thermal ALD of Ru on Ru(0001) from RuOF4, then (CH3)2NNH2, doses: 10 Pa for 2 s then 100 Pa for 10 s, with 5 s purges | a mean-field microkinetic model on r2SCAN+rVV10//rev-vdW-DF2 (worse than guessing on published processes) (remark: this model missed its lab check; no growth of Ru; that may be false, as this functional puts deposition too far uphill) | net per-cycle Ru growth at 100 °C 0.00 atoms/nm²